When Pb substituting for Mg (next to 4 Hf and 8 In) in Mg3HfIn4 (space group C2/m) (1 in 12) is calculated with MS0, the density of states within about 0.4 eV of the Fermi energy is 0.455 states/eV per atom. When CaCoO (space group P42/mmc) is calculated with PBEsol, the density of states within about 0.4 eV of the Fermi energy is 0.491 states/eV per atom, the spin polarization around the Fermi energy is -84.11 % and the maximum site-projected spin moment is 1.097 Bohr magnetons. We ran SCAN on a silicon atom occupying an iridium lattice site in Nb$_3$Ir (space group Pm$\bar{3}$n, cubic) (12.5% Si substitution) and found that its density of states within about 0.4 eV of the Fermi energy is 0.663 states/eV per atom. When a cadmium atom occupying a zirconium lattice site in ZrSi$_2$ (space group C2/c, monoclinic) (1-in-10 replacement) is calculated with PBEsol, the density of states within about 0.4 eV of the Fermi energy is 0.249 states/eV per atom. When a lead atom occupying an aluminum lattice site (14-fold site) in LaCr$_4$Al$_8$ (space group C2/m, monoclinic) (1-in-16 replacement) is calculated with mBEEF (remark: doubtful), the density of states within about 0.4 eV of the Fermi energy is 0.493 states/eV per atom, the spin polarization around the Fermi energy is -0.51 %, the total spin moment per cell is 0.218 Bohr magnetons and the maximum site-projected spin moment is 2.905 Bohr magnetons. When a lithium atom occupying a calcium lattice site (site 2 of 2) in Ca$_3$As$_2$P (space group P$\bar{6}$2m, hexagonal) (1-in-18 replacement) is calculated with PBEsol, the density of states within about 0.4 eV of the Fermi energy is 0.186 states/eV per atom. We ran PBEsol on a lead atom occupying a gallium lattice site in In$_3$GaTe$_4$ (space group Cmmm, orthorhombic) (1-in-4 replacement) and found that its density of states within about 0.4 eV of the Fermi energy is 0.426 states/eV per atom. We ran r²SCAN on Fe2Co5Ni3 (space group P3m1) and found that its density of states within about 0.4 eV of the Fermi energy is 0.902 states/eV per atom, its spin polarization around the Fermi energy is -71.19 % and its maximum site-projected spin moment is 2.709 Bohr magnetons. We ran r2SCAN+rVV10 on an aluminum atom occupying an iron lattice site in MgFeC$_2$O$_6$ (space group R$\bar{3}$, rhombohedral) (1-in-4 replacement) and found that its density of states within about 0.4 eV of the Fermi energy is 0.111 states/eV per atom, its spin polarization around the Fermi energy is -99.96 %, its total spin moment per cell is 11 Bohr magnetons and its maximum site-projected spin moment is 3.344 Bohr magnetons. When Ca2Zn2Bi3 (space group P-1) is calculated with LDA, the density of states within about 0.4 eV of the Fermi energy is 0.198 states/eV per atom. When ScZrBi (space group I4/mmm, tetragonal) is calculated with r²SCAN, the density of states within about 0.4 eV of the Fermi energy is 0.923 states/eV per atom. When a neutral niobium vacancy defect (site 2 of 5) in TaNb$_{14}$Rh (space group P4/mmm, tetragonal) (calculated in a cell of 32 atoms) is calculated with PBEsol, the density of states within about 0.4 eV of the Fermi energy is 1.013 states/eV per atom.